MoCa3O6 [No. 148] by HSE06 hybrid DFT => calculated smallest valence-to-conduction band separation at the same k-point 4.11 eV, density 3.76 g/cm3, formation energy with respect to competing phases -6 meV atom⁻¹
Ruddlesden–Popper Ti2Sr3O7 [No. 139] by r2SCAN meta-GGA => net spin moment 0.00 Bohr magnetons per atom
MoCu7Lu24O48 [No. 1] by r2SCAN+U (remark: the magnetic order is undecided) => site magnetic moment (max.) 0.67 μ_B, magnetization 0.01 T, energy gain of the FM state over the most stable alternative spin configuration -1 meV per magnetic atom
GaMnNi2(100) surface [No. 139], slab: large by RPBE (remark: relaxed again to a c axis 6% longer than its try's) => E_ads(O) from RPBE -0.406 eV
FeTc2Si [No. 31] by r2SCAN meta-GGA => density 8.91 g/cm3, formation energy with respect to competing phases 167 meV atom⁻¹, cohesion energy 5.62 eV/atom, N(EF) 0.69 per eV per atom
LaPdIn4 [Cmcm] by r2SCAN meta-GGA => average volume per atom 24.1 Å^3/atom
Zn2Ge2SbP3 [C2] by r2SCAN meta-GGA => density 4.67 g/cm3, formation energy with respect to competing phases 46 meV atom⁻¹, cohesion energy 3.12 eV/atom
Ni3Fe2(SeO3)6·2H2O [No. 2] by r2SCAN+U+rVV10 => net spin moment 0.00 Bohr magnetons per atom